{"compound": "(101) surface of α-cristobalite SiO2 with 4.9 Q³ silanols/nm²", "system": "band of the O-H stretch of weakly hydrogen-bonded OH bonded to Si (the lower in wavenumber of 2 such; one mode per cell) at the reacting site before the step O-HfCl3* + N2H4 → O-HfCl2(NHNH2)* + HCl (earlier: HfCl4 binds at O-H and loses Cl as HCl), 1.6 nm² cell", "method": "PBEsol", "mean internuclear distance r of the bonds taking part in the stretch [angstrom]": 0.985}
{"compound": "a-Si3N4 with 4.3 NH2/nm² and 4.3 NH/nm²", "system": "reaction MoOF4 → MoOF3* + F* (opening one of the surface's Si-N bonds), 1.16 nm² cell, gas at 10 Pa", "method": "transition-state theory on HSE06-D3(BJ)//r2SCAN+rVV10", "remark": "r2SCAN+rVV10 missed its lab check on sticking probabilities; an electron probably moves on adsorption; its edge-sharing tetrahedra may be unusually reactive; one patch of a glass that a learned potential made; the product can fall back, so it assumes a further step that takes 1 s; the slab has a lower form", "lg(r_net / s⁻¹) per site, competing pathways excluded, T = 150 °C": 1.5, "lg(r_net / s⁻¹) per site, competing pathways excluded, T = 250 °C": 1.2, "lg(r_net / s⁻¹) per site, competing pathways excluded, T = 350 °C": 0.2, "lg(r_net / s⁻¹) per site, competing pathways excluded, T = 450 °C": -1.6}
{"compound": "reactant complex of the gas-phase protolysis Rh(acac)3 + HCl → Rh(acac)2Cl + Hacac", "system": "singlet; Hacac: acetylacetone (enol), acac: acetylacetonate", "method": "ωB97X-D3(BJ)", "S − ΣS(free reactants) at 298 K, 1 bar [J/(mol K)]": -121.5, "sum of Hirshfeld charges on the atoms of the first reactant [e]": 0.08}
{"compound": "bare W(110)", "system": "ordered monolayer of the phosphonic acid C12H27O3P (R-PO(OH)2 → RPO3H* + ½ H2, R = dodecyl), 4.72 molecules per nm², 1 per cell", "method": "rev-vdW-DF2", "no. of gauche bonds in tails [per cell]": 0, "average number of bonds anchoring the adsorbate to the surface [per molecule]": 3, "mean d(O_mol–W_surf) [angstrom]": 2.27}
{"compound": "gas-phase dissociation Sn(dmamp)2 → Sn(dmamp) + dmamp", "system": "dmamp: 1-dimethylamino-2-methyl-2-propoxo", "method": "ωB97M-V//ωB97X-D3(BJ)", "remark": "not checked against measurements", "bond strength (BDE, 0 K) [eV]": 4.09}
{"compound": "a-InGaZnO4 at a low density of 5.24 g/cm³", "system": "In atom (bonded to 4 O; 2.51 Å from the defect) at an O vacancy holding one H (charge +1; as H on metal; the missing O was bonded to 1 In, 1 Ga and 1 Zn; nearest metals Ga at 1.6 Å, Zn at 2.1 Å, In at 2.5 Å, Zn at 3.0 Å and In at 3.6 Å)", "method": "r²SCAN", "remark": "not checked against measurements; a learned potential made the glass; without the cell's charged background, about 0.2 eV higher per unit of positive charge; with the core hole its sign may differ", "In 1s XPS binding energy shift (initial-state approximation) referenced to the mean of all In sites in the defect-free film [eV]": 0.39, "initial-state contribution to the In 1s binding energy shift, referenced to the same atom with no defect present [eV]": 0.31}
{"compound": "wurtzite GaN alloyed with Be at 8.33% of the metal sites and O at 8.33% of the non-metal sites", "system": "stress-free, one quasi-random Ga44Be4N44O4 cell", "method": "HSE06 on r2SCAN+rVV10 geometries", "remark": "this method missed its lab check", "calculated band-gap energy (counting any defect levels) [eV]": 3.37}
{"compound": "bond scission of adsorbed CHCHCHCHCHC that gives CHCHCCHCHC* and H* on nickel (111)", "method": "RPBE//rev-vdW-DF2", "reaction barrier measured from the adsorbed reactant [eV]": 0.70}
{"compound": "p(2×2) asymmetric-dimer reconstruction of clean Si(100)", "system": "Xe atom (no bond to the surface) of reacted XeF2 (split into Xe (with no bond to the surface) and 2 × F (on Si)), coverage 0.85 per nm²", "method": "r2SCAN+rVV10", "remark": "other products may be lower", "height relative to the topmost heavy atom of the surface before adsorption [angstrom]": 2.2}
{"compound": "Co(CO)3(NO) on the hydroxylated (0001) face of alpha-phase Al2O3 bearing 15.3 bridging OH nm⁻²", "system": "coverage 0.73 per nm², intact", "method": "r2SCAN+rVV10", "length of the shortest O-H···O H-bond, measured from the surface H atom to the acceptor [angstrom]": 2.22, "largest Co-C bond length change upon adsorption [angstrom]": 0.011}
{"compound": "single Ru adatom on a single pseudomorphic layer of Pd on Mo(110)", "method": "r2SCAN+rVV10", "remark": "the added element's arrangement is assumed", "shortest interatomic distance to Pd at the top of the lowest hopping barrier [angstrom]": 2.51, "Δz from the clean surface's topmost atom, at the saddle point of the hop with the lowest activation energy [angstrom]": 2.01, "Bader charge at the transition state of the lowest-barrier hop [e]": 0.18, "abs(ms) of the adatom from Hirshfeld partitioning, saddle point of the lowest-barrier hop [Bohr magnetons]": 2.88}
{"compound": "GeH(NH2)(g) dissociating to GeH(g) and NH2(g)", "method": "r2SCAN-D4//ωB97X-D3(BJ)", "remark": "not checked against measurements", "bond strength (BDE, 0 K) [eV]": 3.66}
{"compound": "bond scission of adsorbed CH3CHOH that gives CH3CHO* and H* on rhodium (111)", "method": "rev-vdW-DF2", "remark": "not checked against measurements", "reaction energy for separately adsorbed reactants and products [eV]": -0.27}
{"compound": "Cu", "space_group": "Fm-3m", "system": "Ag_Cu + H_i defect complex, 108-site supercell, 2.05 Å apart, sharing 4 host neighbours, H beside 5 Cu", "method": "PBEsol on rescaled r2SCAN geometries", "remark": "not checked against measurements", "binding energy Eb (positive values indicate an attractive interaction) [eV]": -0.105}
{"compound": "CuAu-ordered Ga0.5Al0.5As", "space_group": "P-4m2", "system": "point defect Ge_Al, an ordered alloy", "method": "r²SCAN", "Bader charge of the Ge atom in charge state +1 [e]": 0.55}
{"compound": "(-111)-oriented monoclinic HfO2 after surface hydroxylation (2.3 × 10¹⁴ terminal and 2.3 × 10¹⁴ bridging OH groups/cm²)", "system": "O atom (in C7H12HfNO; bonded to H and Hf, and to Hf of the surface) of the adsorbed product of the step O-Hf(C5H5)(NMe2)2* + H2O → O-Hf(C5H5)(NMe2)(OH)* + HNMe2 (earlier: HfCp(NMe2)3 binds at O-H and loses NMe2 as HNMe2), coverage 0.76 per nm²", "method": "r2SCAN ΔSCF on r2SCAN+rVV10 geometries", "remark": "not checked against measurements; the product may have lower forms", "oxygen 1s core-electron binding energy shift (ΔCEBE) from O bonded to 2 H in gaseous H2O [eV]": -2.59, "initial-state O 1s chemical shift referenced to O bonded to 2 H atoms in the free H2O molecule [eV]": 0.70, "O 1s core-level shift minus its initial-state part, relative to O bonded to 2 H in gas-phase H2O [eV]": -3.29}